Compound; Space group; Case; lab value; Method; Theoretical band gap [eV]
tetragonal ScAlN2; #123; -; -; DFT (PBE); 0.8
GaB3P4; P-43m; -; -; DFT (PBEsol); 0.3
(100) tetragonal Sr2HfZrO6 surface; #87; 8.6 Å thick film; -; DFT (PBEsol); 3.7
GaS; -; sheet; -; HSE06@PBE; 3.3
(001) m-hafnium(IV) oxide surface; -; 10.3 Å thick film; bulk HfO2 (monoclinic, P21/c): band gap 5.8 eV; HSE06@PBE; 5.5
monoclinic SnGe3TeSe3; #6; -; -; DFT-LDA; 0.3
(11-20) CuPt-ordered InGaP2 surface; #160; 4.0 Å thick film; bulk InGaP2 (CuPt-ordered, R3m): band gap 1.8 eV (298 K, spontaneously ordered sample, approximate value); HSE06@PBE; 2.5
Hf3TiS8; -; ultrathin sheet; -; r2SCAN meta-GGA; 1.1